Calculated properties

1. BeIn₂Te₄ in No. 82: r2SCAN+rVV10 volume 31.6 Å³/atom
2. potassium diiodoargentate in No. 15: HSE computed least direct gap 3.47 eV, computed band gap with spin-orbit coupling 3.24 eV
3. ThCoB in No. 129: r²SCAN share of sunlight that a flat surface absorbs 43 %, plasmonic quality −ε1/ε2 at 633 nm 0.00, reflectance at 633 nm 56 %, contrast of the reflectance between polarisations at 633 nm 9 points, ratio of the second-greatest to the greatest of the three principal plasma energies 0.67
4. Sr₂Bi₂ICl in No. 129: rev-vdW-DF2 formation energy -1.42 eV/atom
5. BaNiS₂ in No. 129: r2SCAN+rVV10 formation energy -1.46 eV/atom
6. TlIn₃Br₄ in No. 25: optB86b-vdW formation energy -0.73 eV/atom
7. MgP₂H₂F₁₀ in No. 2: r²SCAN volume 11.5 Å³/atom
8. Cu₅Te₂Br in No. 19: r²SCAN volume 19.3 Å³/atom
9. Ni5SiB2 in I4/mcm: r2SCAN, from the optical spectrum plasma energy of the free electrons 3.86 eV
10. BaPr₂S₄ in No. 10: r²SCAN (remark: 4f moments left out) net magnetic moment 0.00 μB/atom
11. YIr2Si2 in P4/nmm: r²SCAN formation energy -1.15 eV/atom
12. Cu₂P₂SeS in No. 9: HSE computed least direct gap 1.74 eV